We ran MACE-MPA-0 (machine-learned potential) on a sheet of Cr2I2ClBr3 (remark: doubtful: the cell and its end members may not have kept one structure) and found that its alloy formation energy referenced to the corresponding Cr2Cl3Br3 and Cr2I3Br3 sheets is 4.109 meV per atom.